Computed values

At the r²SCAN+rVV10 level, RbK5Br6 (#12) shows a shear modulus μ of 8.8 GPa, an E-modulus of 22.7 GPa, a Poisson's ratio σ of 0.28, a crystal density of 2.94 g/cm^3, a bulk modulus B of 17.3 GPa and a universal anisotropy factor A_U of 2.8.

According to DFT (r2SCAN), Ti2VCo (#123) has a shear modulus μ of 67.2 GPa, an E-modulus of 172 GPa, a Poisson's ratio σ of 0.28, a crystal density of 5.88 g/cm^3, a bulk modulus B of 128 GPa and a universal anisotropy factor A_U of 0.08.

According to DFT (r2SCAN), MgPdSn (F-43m) has a shear modulus μ of 30.7 GPa, an E-modulus of 82.5 GPa, a Poisson's ratio σ of 0.34, a crystal density of 6.63 g/cm^3, a bulk modulus B of 86.9 GPa and a universal anisotropy factor A_U of 0.01.

According to DFT (r2SCAN), Co6InAs4 (#187) has a shear modulus μ of 51.4 GPa, an E-modulus of 138 GPa, a Poisson's ratio σ of 0.34, a crystal density of 8.79 g/cm^3, a bulk modulus B of 145 GPa and a universal anisotropy factor A_U of 0.19.